Calculated properties

| compound | symmetry | functional | shear modulus [GPa] | Young's modulus [GPa] |
|---|---|---|---|---|
| Pd12PtCu6 | R-3 | r2SCAN | 49 | 135 |